{"compound": "tetragonal PO2Br", "space_group": "P41", "method": "r2SCAN+rVV10", "formation energy per atom [eV atom⁻¹]": -1.56}
{"compound": "rhombohedral Sr2AsBr", "space_group": "R-3m", "method": "GGA-PBE", "formation energy per atom [eV atom⁻¹]": -1.60}
{"compound": "cubic K2TiF6", "space_group": "Fm-3m", "method": "HSE06", "formation energy per atom [eV atom⁻¹]": -3.39}
{"compound": "trigonal MgSbAsO6", "space_group": "P312", "method": "r²SCAN", "formation energy per atom [eV atom⁻¹]": -1.80}
{"compound": "monoclinic BaPbP2Se6", "space_group": "Pc", "method": "r2SCAN+rVV10", "formation energy per atom [eV atom⁻¹]": -0.81}
{"compound": "rhombohedral MgNiS2", "space_group": "R-3m", "method": "r2SCAN+rVV10", "formation energy per atom [eV atom⁻¹]": -1.02}
{"compound": "orthorhombic ReCoSi", "space_group": "Ama2", "method": "r²SCAN", "formation energy per atom [eV atom⁻¹]": -0.26}
{"compound": "rhombohedral Ce2Pd6Cu11", "space_group": "R-3m", "method": "GGA-PBE", "formation energy per atom [eV atom⁻¹]": -0.29}
{"compound": "Sr4Mn3O10", "space_group": "Cmce", "method": "r2SCAN+U", "formation energy per atom [eV atom⁻¹]": -2.63}
{"compound": "orthorhombic CsCoO2", "space_group": "Immm", "method": "r2SCAN+U", "formation energy per atom [eV atom⁻¹]": -1.29}
{"compound": "Co2IBr5", "space_group": "P41212", "method": "r2SCAN+rVV10", "formation energy per atom [eV atom⁻¹]": -0.40}
{"compound": "tetragonal Pt4Cu5Al", "space_group": "P4/m", "method": "r²SCAN", "formation energy per atom [eV atom⁻¹]": -0.38}
{"compound": "monoclinic Cu2Mg3Ni2O8", "space_group": "C2/m", "method": "r²SCAN", "formation energy per atom [eV atom⁻¹]": -1.73}
{"compound": "tetragonal PbScSnF7", "space_group": "P4/nmm", "method": "r2SCAN+rVV10", "formation energy per atom [eV atom⁻¹]": -3.12}
{"compound": "TiS2", "space_group": "Pa-3", "method": "GGA-PBE", "formation energy per atom [eV atom⁻¹]": -0.98, "expt.": "TiS2 (P-3m1): formation enthalpy -407.1 kJ/mol (298 K)"}
{"compound": "monoclinic CuMg3O4", "space_group": "C2/m", "method": "r²SCAN", "formation energy per atom [eV atom⁻¹]": -2.37}
{"compound": "monoclinic CsCuFeF6", "space_group": "C2/c", "method": "r2SCAN+U", "formation energy per atom [eV atom⁻¹]": -2.52}
{"compound": "orthorhombic Sm3Ir2Si2", "space_group": "Cmcm", "method": "r²SCAN", "formation energy per atom [eV atom⁻¹]": -1.02}
{"compound": "monoclinic Fe2ReCl10", "space_group": "C2/m", "method": "r2SCAN+U+rVV10", "formation energy per atom [eV atom⁻¹]": -0.94}
{"compound": "orthorhombic YScS3", "space_group": "Fddd", "method": "r²SCAN", "formation energy per atom [eV atom⁻¹]": -2.30}
{"compound": "Zr2Ga7Ge", "space_group": "Imm2", "system": "no spin", "method": "GGA-PBE", "formation energy per atom [eV atom⁻¹]": -0.35}
{"compound": "tetragonal CeIrBe", "space_group": "P4/nmm", "method": "r²SCAN", "formation energy per atom [eV atom⁻¹]": -0.58}
{"compound": "FeCoPt2", "space_group": "P4/mmm", "method": "GGA-PBE", "formation energy per atom [eV atom⁻¹]": -0.18}
{"compound": "triclinic Fe3O(BO3)2", "space_group": "P-1", "method": "r2SCAN+U", "formation energy per atom [eV atom⁻¹]": -2.04}
{"compound": "γ′-Fe3PdN", "method": "r²SCAN", "formation energy per atom [eV atom⁻¹]": -0.15}
{"compound": "hexagonal TaVN2", "space_group": "P-6m2", "method": "r²SCAN", "formation energy per atom [eV atom⁻¹]": -1.29}
{"compound": "Li3PS4", "space_group": "P-43m", "method": "r2SCAN+rVV10", "formation energy per atom [eV atom⁻¹]": -1.04}
{"compound": "rhombohedral CoTiO3", "space_group": "R3c", "method": "r²SCAN", "formation energy per atom [eV atom⁻¹]": -2.45, "expt.": "CoTiO3 (trigonal, R-3): formation enthalpy -1207.5 kJ/mol (298 K)"}
{"compound": "orthorhombic MgBeO2", "space_group": "Pna21", "method": "r²SCAN", "formation energy per atom [eV atom⁻¹]": -2.88}
{"compound": "orthorhombic B2O3", "space_group": "P212121", "method": "r2SCAN+rVV10", "formation energy per atom [eV atom⁻¹]": -2.50, "expt.": "B2O3 (phase not stated): formation enthalpy -1263.6 kJ/mol (298 K)"}
{"compound": "rhombohedral NaMgGaF6", "space_group": "R3", "method": "r2SCAN+U", "formation energy per atom [eV atom⁻¹]": -3.26}
{"compound": "orthorhombic BaMn2O8", "space_group": "Fddd", "system": "spin-restricted", "method": "r2SCAN+U", "formation energy per atom [eV atom⁻¹]": -1.43}